DFT results

Within DFT (r2SCAN), TiLiNaN2 (C2/m) is found to have a distance to the next valence band of 0.08 eV.

Within DFT (r2SCAN), CsKPdH4 (I-4m2) is found to have a distance to the next valence band of 0.41 eV.

Fr2TeS2 (Cmc21) was studied in r²SCAN+rVV10, where its distance to the next valence band equals 0.10 eV.

Within r²SCAN+rVV10, Cs2SiSeS2 (C2/m) is found to have a distance to the next valence band of 0.03 eV.